First-principles data

[DFT (r2SCAN)] orthorhombic Pmc2₁ MgZnO2 with Ce at 2.6×10²¹ cm⁻³ on 12.5% of Zn sites, periodically doped ordered alloy, neutral impurities, r2SCAN cell parameters from before doping, excluding SOC (remark: not checked against measurements; dopant states pin the Fermi level, so the carrier count is an estimate): mean energy of the lowest majority-spin Ce f level in the conduction band (above the valence band edge) = 4.22 eV, bottom of the lowest majority-spin Ce f level in the conduction band (above the valence band edge) = 3.57 eV, top of the lowest majority-spin Ce f level in the conduction band (above the valence band edge) = 4.65 eV, filling of the lowest majority-spin Ce f level in the conduction band = 49 %, share on Ce of the lowest majority-spin Ce f level in the conduction band = 87 %